DFT results

| Crystal | Space group | System | Functional | Remark | Result |
|---|---|---|---|---|---|
| Rh2BaGe2 | I4/mmm | - | BEEF-vdW | - | mean density of states in a window of roughly ±0.4 eV centred on E_F 0.384 states/eV per atom |
| TiPt4 | - | (001) film, about 14 Å thick (on the ordered crystal's own axes), with Au for the outermost Pt | GGA-PBEsol | - | mean NN distance 2.673 Å; out-of-plane distance between the outermost atoms 12.67 Å; nearest-neighbour distance from a substitution site to the rest of the slab 2.781 Å |
| WSTe | R3m | two-dimensional (2D) nanosheet, 4-layer slab | DFT-LDA | doubtful | work function φ 3.41 eV |
| α-cristobalite GeO2 | P41212 | neutral O interstitial, 24-atom cell, O-rich | SevenNet-l3i5 (machine-learned potential) | - | formation energy E_f 1.90 eV |